At the r2SCAN level, Ba6ZrSnO2 (P4/mmm, tetragonal) (+1% strain applied along the [001] axis) shows a density of states within about 0.2 eV of the Fermi energy of 1.127 states/eV per atom.
At the WC level, BaSn3 (Pm-3m) (remark: doubtful) shows a density of states within about 0.2 eV of the Fermi energy of 0.347 states/eV per atom and a Fermi-surface average of v_F of 5.135 10⁵ m/s.
According to r2SCAN, a 2D form of tantalum diselenide has a density of states within about 0.2 eV of the Fermi energy of 0.782 states/eV per atom.
At the r2SCAN level, CoNiAu2Sn4 (C2/m, monoclinic) (-4.5% (001) biaxial strain, out-of-plane dimension fixed) shows a density of states within about 0.2 eV of the Fermi energy of 0.398 states/eV per atom, a strain energy E_s of 73.04 meV/atom and a mean in-plane stress (negative in compression) of -15.08 GPa.
At the PBEsol level, AgAuCuSn (P3m1, trigonal) shows a density of states within about 0.2 eV of the Fermi energy of 0.385 states/eV per atom and a Fermi-surface average of v_F of 9.197 10⁵ m/s.
At the WC level, Pb3C2Ge (P3m1) (+0.75% biaxial strain in the (0001) plane) shows a density of states within about 0.2 eV of the Fermi energy of 0.240 states/eV per atom.
According to PBEsol, calcium iridate (Cmcm, orthorhombic) (ε_biax = +0.8% in the (001) plane) has a density of states within about 0.2 eV of the Fermi energy of 0.566 states/eV per atom, a spin polarization around the Fermi energy of -9.84 %, a largest local magnetic moment (spin contribution) of 0.231 μB, a strain energy E_s of 1.494 meV/atom and a mean in-plane stress (negative in compression) of 2.886 GPa.
According to PBEsol, gold (Fm-3m, cubic) has a density of states within about 0.2 eV of the Fermi energy of 0.283 states/eV per atom and a Fermi-surface average of v_F of 13.38 10⁵ m/s.
According to revTPSS, TiTaAl4 (Amm2, orthorhombic) has a density of states within about 0.2 eV of the Fermi energy of 0.414 states/eV per atom.
At the r2SCAN level, YPbPS (P4/mmm, tetragonal) shows a density of states within about 0.2 eV of the Fermi energy of 0.041 states/eV per atom.
At the r2SCAN level, BaTiGe (P4/nmm, tetragonal) (ε_biax = -0.8% in the (001) plane) shows a density of states within about 0.2 eV of the Fermi energy of 1.222 states/eV per atom, a strain energy E_s of 1.216 meV/atom and a mean in-plane stress (negative in compression) of -0.656 GPa.
At the PBEsol level, β-mercury shows a density of states within about 0.2 eV of the Fermi energy of 0.244 states/eV per atom, a Fermi-surface average of v_F of 11.62 10⁵ m/s, an elastic constant C11 of 37.48 GPa, an elastic constant C12 of 36.47 GPa, an elastic constant C13 of 32.87 GPa and an elastic constant C33 of 32.06 GPa.
At the PBEsol level, IrAgCd4Al2 (R3m) (at 10 GPa) shows a density of states within about 0.2 eV of the Fermi energy of 0.355 states/eV per atom.
According to PBE+rVV10L, HfMoTiN3 (Imm2, orthorhombic) (fixed HfZrTiN3 cell) has a density of states within about 0.2 eV of the Fermi energy of 0.444 states/eV per atom.
At the optB88-vdW level, Pd2GeSi (P21/m, monoclinic) shows a density of states within about 0.2 eV of the Fermi energy of 0.308 states/eV per atom.
According to LDA, Laves phase CsBi2 (Fd-3m, cubic) (remark: doubtful: the k-mesh, or the interpolation on it, may be too coarse) has a density of states within about 0.2 eV of the Fermi energy of 0.724 states/eV per atom.
At the PBEsol level, L10 FeNi (P4/mmm, tetragonal) shows a density of states within about 0.2 eV of the Fermi energy of 0.627 states/eV per atom, a Fermi-surface average of v_F of 4.597 10⁵ m/s, a spin polarization around the Fermi energy of -33.65 % and a largest local magnetic moment (spin contribution) of 2.561 μB. When Fe0.5Ni0.5 (alloy, Fm-3m) is measured, the ordered moment is 2.6 μB (for Fe, neutron diffraction and magnetometry).
At the PBE level, Ti3MoSi3Ge (Pm, monoclinic) (ε_biax = -1.5% in the (001) plane) shows a density of states within about 0.2 eV of the Fermi energy of 0.609 states/eV per atom, a strain energy E_s of 5.123 meV/atom and a mean in-plane stress (negative in compression) of -3.642 GPa.
According to PBEsol, CrFeCo4Ge2 (R-3m, rhombohedral) (+2% (0001) biaxial strain, out-of-plane dimension fixed) (remark: doubtful: the average over energy may be far from the value at the Fermi level itself, and can even change the other way) has a density of states within about 0.2 eV of the Fermi energy of 0.454 states/eV per atom and a spin polarization around the Fermi energy of 48.64 %.
At the SCAN level, TiMo (Cmmm, orthorhombic) shows a density of states within about 0.2 eV of the Fermi energy of 1.144 states/eV per atom and a Fermi-surface average of v_F of 4.537 10⁵ m/s.
According to rev-vdW-DF2, InGa3P2Sb2 (R3m) has a density of states within about 0.2 eV of the Fermi energy of 0.049 states/eV per atom.
At the LDA level, NiAs-type PtSb (P63/mmc, hexagonal) (P63/mmc starting geometry) shows a density of states within about 0.2 eV of the Fermi energy of 0.465 states/eV per atom and a Fermi-surface average of v_F of 7.914 10⁵ m/s.
According to PBE, Co7Pd3 (P3m1, trigonal) (-0.5% strain applied along the [1-100] axis) has a density of states within about 0.2 eV of the Fermi energy of 0.938 states/eV per atom, a spin polarization around the Fermi energy of -67.18 %, a largest local magnetic moment (spin contribution) of 1.898 μB, a strain energy E_s of 0.219 meV/atom and a stress along the uniaxial loading direction (positive for tension) of -1.121 GPa.
According to PBE+D3(BJ)+SOC, B2 CuZn has a density of states within about 0.2 eV of the Fermi energy of 0.242 states/eV per atom and a Fermi-surface average of v_F of 13.57 10⁵ m/s.
According to AM05, PtNiCo3 (P3m1, trigonal) (fixed PtNiAl3 cell) (remark: doubtful: a control may not isolate what it is meant to, or may not be quite as described) has a density of states within about 0.2 eV of the Fermi energy of 1.466 states/eV per atom.
At the r²SCAN+D3(BJ)-ATM level, Ti3IrSi4 (Pm, monoclinic) (-2.25% strain along [100], no Poisson relaxation) shows a density of states within about 0.2 eV of the Fermi energy of 0.526 states/eV per atom, a strain energy E_s of 7.395 meV/atom and a stress along the uniaxial loading direction (positive for tension) of -7.571 GPa.
According to PBE, MoTaSi2 (R-3m) has a density of states within about 0.2 eV of the Fermi energy of 0.911 states/eV per atom, a Fermi-surface average of v_F of 3.656 10⁵ m/s, a Hill-averaged shear modulus G_H of 40.51 GPa, a Young's modulus (Voigt–Reuss–Hill average) of 112.4 GPa, an elastic constant C11 of 229.7 GPa and an elastic constant C12 of 121.8 GPa.
According to vdW-DF, ZrW3C4 (R-3m) has a density of states within about 0.2 eV of the Fermi energy of 0.464 states/eV per atom.
According to PBE, iron monosilicide (P63/mmc, hexagonal) (relaxed from the NiAs structure type) has a density of states within about 0.2 eV of the Fermi energy of 0.913 states/eV per atom and a Fermi-surface average of v_F of 3.689 10⁵ m/s.
At the PBEsol level, B2 lithium auride shows a density of states within about 0.2 eV of the Fermi energy of 0.246 states/eV per atom and a Fermi-surface average of v_F of 11.09 10⁵ m/s.
According to AM05, PtAgCuAl (Pmmm, orthorhombic) has a density of states within about 0.2 eV of the Fermi energy of 0.373 states/eV per atom and a Fermi-surface average of v_F of 7.037 10⁵ m/s.
At the rev-vdW-DF2 level, TaWSe2Te2 (P-6m2, hexagonal) (pressure: 2 GPa) shows a density of states within about 0.2 eV of the Fermi energy of 0.543 states/eV per atom.